First-principles data

A Br atom (bonded to 2 Ti of the surface) of adsorbed atomic Br on TiSi2(001) (Strukturbericht C54, clean surface) (adsorbate coverage of 0.64 per nm²) was studied in r2SCAN+rVV10 (remark: the thin slab distorts; the surface is metastable, as it has a lower form; includes a rearrangement of the slab; a bond of the surface opens), where its distance from Br to the nearest surface Ti atom equals 2.65 angstrom, its longest Br–Ti bond length to the surface equals 2.77 angstrom and its height along the surface normal, measured from the adsorbate-free slab's topmost heavy atom equals 2.1 angstrom.